Relaxed structures from a DFT study of the etch step (*Si)GeF3 + *Ge-F → *Si + *Ge + GeF4(g) (GeF4 leaving, with a neighbour's F; once the site has reacted with 2 F2) on Si0.5Ge0.5(100)-(2×1), with one F on each dimer atom

They can include metastable forms, forms that only their symmetry keeps from distorting, and reference structures, such as a clean host or a free molecule. Many lattices were held, and may come from another functional. Learned potentials proposed many of the starting structures, and made any amorphous part.

A slab (12 F, 28 Ge, 16 H and 28 Si atoms), relaxed in r2SCAN+rVV10 with the first 32 atoms held:
84
Lattice="11.0667 0 0 0 11.0667 0 0 0 25" pbc="T T F"
H 3.6 0.84 6.01
H 9.12 0.84 6.01
H 4.7 1.92 6.02
H 10.26 1.95 6.04
H 0.81 3.58 6.04
H 6.37 3.6 6.02
H 1.93 4.68 6.03
H 7.48 4.72 6.05
H 9.13 6.33 6.04
H 3.58 6.37 6
H 4.72 7.49 6.04
H 10.24 7.5 6.04
H 0.83 9.1 6.05
H 6.34 9.12 6.04
H 1.93 10.23 6.02
H 7.47 10.22 6.02
Ge 2.77 0 6.96
Ge 8.3 0 6.96
Si 0 2.77 6.96
Ge 5.53 2.77 6.96
Ge 2.77 5.53 6.96
Si 8.3 5.53 6.96
Si 0 8.3 6.96
Si 5.53 8.3 6.96
Si 1.38 1.38 8.34
Ge 6.92 1.38 8.34
Si 4.15 4.15 8.34
Ge 9.68 4.15 8.34
Si 1.38 6.92 8.34
Si 6.92 6.92 8.34
Ge 4.15 9.68 8.34
Ge 9.68 9.68 8.34
Si 2.737 2.783 9.686
Si 0.046 5.525 9.698
Ge 5.544 5.528 9.728
Ge 2.754 8.276 9.744
Si 8.26 8.298 9.663
Si 5.532 11.054 9.72
Ge 0.001 0.042 9.765
Ge 8.327 2.746 9.796
Ge 9.62 6.884 10.984
Ge 4.087 1.332 11.067
Si 1.386 4.151 11.103
Si 6.923 4.151 11.094
Si 1.379 9.675 11.072
Ge 6.934 9.681 11.113
Si 9.727 1.409 11.225
Ge 4.188 6.942 11.218
Ge 5.524 2.759 12.419
Si 8.26 5.543 12.408
Ge 10.986 8.334 12.36
Si 0.067 2.794 12.535
Si 2.704 10.972 12.47
Ge 2.77 5.492 12.6
Si 5.617 8.326 12.594
Ge 8.339 11.055 12.605
Si 1.425 1.335 13.832
Ge 1.154 6.868 13.83
Si 4.258 9.808 13.833
Ge 9.683 4.229 13.853
Si 6.964 6.863 13.893
Si 9.739 9.629 13.928
Ge 6.906 1.442 13.961
Ge 4.228 4.116 13.992
F 1.772 8.303 14.804
Si 5.08 0.51 15.134
Ge 3.275 2.185 15.122
Ge 7.796 3.37 15.128
Ge 8.795 7.784 15.145
Si 11.04 0.068 15.169
Si 6.056 5.104 15.161
Si 10.499 6.013 15.21
F 3.594 6.665 15.433
Ge 3.86 8.384 15.696
F 9.997 1.104 15.795
F 5.557 8.224 16.139
F 0.768 10.466 16.362
F 5.366 0.045 16.632
F 5.775 5.407 16.694
F 10.925 5.589 16.68
F 2.757 2.528 16.754
F 8.206 3.052 16.793
F 8.4 8.245 16.776
F 3.089 8.753 17.171

A slab (12 F, 28 Ge, 16 H and 28 Si atoms), relaxed in r2SCAN+rVV10 with the first 32 atoms held:
84
Lattice="11.0667 0 0 0 11.0667 0 0 0 25" pbc="T T F"
H 3.6 0.84 6.01
H 9.12 0.84 6.01
H 4.7 1.92 6.02
H 10.26 1.95 6.04
H 0.81 3.58 6.04
H 6.37 3.6 6.02
H 1.93 4.68 6.03
H 7.48 4.72 6.05
H 9.13 6.33 6.04
H 3.58 6.37 6
H 4.72 7.49 6.04
H 10.24 7.5 6.04
H 0.83 9.1 6.05
H 6.34 9.12 6.04
H 1.93 10.23 6.02
H 7.47 10.22 6.02
Ge 2.77 0 6.96
Ge 8.3 0 6.96
Si 0 2.77 6.96
Ge 5.53 2.77 6.96
Ge 2.77 5.53 6.96
Si 8.3 5.53 6.96
Si 0 8.3 6.96
Si 5.53 8.3 6.96
Si 1.38 1.38 8.34
Ge 6.92 1.38 8.34
Si 4.15 4.15 8.34
Ge 9.68 4.15 8.34
Si 1.38 6.92 8.34
Si 6.92 6.92 8.34
Ge 4.15 9.68 8.34
Ge 9.68 9.68 8.34
Ge 11.04 0.065 9.744
Si 2.729 2.798 9.685
Si 0.051 5.529 9.702
Ge 5.564 5.506 9.719
Ge 2.76 8.269 9.745
Si 8.264 8.293 9.704
Si 5.531 11.05 9.719
Ge 8.32 2.749 9.786
Ge 4.096 1.355 11.04
Ge 9.689 6.908 11.037
Si 1.37 9.718 11.009
Si 6.945 4.144 11.114
Si 1.378 4.158 11.112
Si 9.693 1.418 11.221
Ge 4.192 6.879 11.191
Ge 6.867 9.651 11.153
Ge 5.527 2.743 12.433
Si 8.31 5.534 12.417
Ge 0.044 8.374 12.415
Si 2.71 10.981 12.406
Si 0.041 2.806 12.523
Ge 2.744 5.519 12.62
Si 5.507 8.274 12.642
Ge 8.286 11.058 12.585
Si 1.402 1.333 13.769
Si 3.834 9.475 13.847
Ge 9.772 4.295 13.906
Si 6.981 6.841 13.873
Ge 1.623 7.282 13.941
Si 9.724 9.664 13.875
Ge 6.758 1.296 13.991
Ge 4.205 4.091 14.002
Si 0.02 0.017 15.125
Si 4.82 0.221 15.131
Ge 3.233 2.121 15.103
Ge 7.815 3.275 15.13
Si 6.097 5.046 15.116
Si 10.776 6.218 15.14
Ge 8.857 7.791 15.078
F 10.157 0.989 15.98
F 0.924 10.248 16.136
F 5.292 8.05 16.266
F 3.198 6.259 16.483
F 0.003 5.782 16.646
F 5.205 10.944 16.642
F 2.708 2.466 16.739
F 5.797 5.43 16.656
F 8.398 8.219 16.716
F 8.164 2.994 16.817
Ge 4.076 7.464 17.311
F 3.01 8.754 17.573
F 4.682 6.921 18.784

A slab (8 F, 27 Ge, 16 H and 28 Si atoms), relaxed in r2SCAN+rVV10 with the first 32 atoms held:
79
Lattice="11.0667 0 0 0 11.0667 0 0 0 25" pbc="T T F"
H 3.6 0.84 6.01
H 9.12 0.84 6.01
H 4.7 1.92 6.02
H 10.26 1.95 6.04
H 0.81 3.58 6.04
H 6.37 3.6 6.02
H 1.93 4.68 6.03
H 7.48 4.72 6.05
H 9.13 6.33 6.04
H 3.58 6.37 6
H 4.72 7.49 6.04
H 10.24 7.5 6.04
H 0.83 9.1 6.05
H 6.34 9.12 6.04
H 1.93 10.23 6.02
H 7.47 10.22 6.02
Ge 2.77 0 6.96
Ge 8.3 0 6.96
Si 0 2.77 6.96
Ge 5.53 2.77 6.96
Ge 2.77 5.53 6.96
Si 8.3 5.53 6.96
Si 0 8.3 6.96
Si 5.53 8.3 6.96
Si 1.38 1.38 8.34
Ge 6.92 1.38 8.34
Si 4.15 4.15 8.34
Ge 9.68 4.15 8.34
Si 1.38 6.92 8.34
Si 6.92 6.92 8.34
Ge 4.15 9.68 8.34
Ge 9.68 9.68 8.34
Ge 11.041 0.065 9.745
Si 2.728 2.797 9.688
Si 0.047 5.531 9.702
Ge 5.566 5.505 9.716
Ge 2.761 8.269 9.743
Si 8.264 8.295 9.706
Si 5.53 11.052 9.719
Ge 8.321 2.75 9.785
Ge 4.1 1.356 11.045
Ge 9.691 6.913 11.04
Si 1.375 9.718 11.009
Si 6.949 4.147 11.111
Si 1.374 4.16 11.111
Si 9.696 1.422 11.219
Ge 4.194 6.878 11.185
Ge 6.871 9.661 11.155
Ge 5.534 2.748 12.432
Si 8.31 5.537 12.416
Ge 0.055 8.372 12.418
Si 2.712 10.979 12.411
Si 0.037 2.811 12.526
Ge 8.289 0.004 12.587
Ge 2.745 5.52 12.611
Si 5.507 8.279 12.633
Si 1.402 1.335 13.768
Ge 9.766 4.3 13.912
Si 6.98 6.849 13.864
Ge 1.64 7.284 13.947
Si 3.833 9.465 13.853
Si 9.732 9.672 13.867
Ge 6.767 1.315 13.999
Ge 4.207 4.094 13.993
Si 0.023 0.022 15.126
Si 4.829 0.222 15.129
Ge 3.235 2.122 15.098
Si 6.065 5.09 15.137
Si 10.772 6.226 15.136
Ge 8.859 7.803 15.064
Ge 7.795 3.315 15.155
F 10.156 0.99 15.981
F 0.931 10.254 16.136
F 5.715 5.523 16.635
F 11.054 5.792 16.643
F 5.227 10.934 16.631
F 2.7 2.472 16.729
F 8.391 8.236 16.696
F 8.163 3.014 16.833
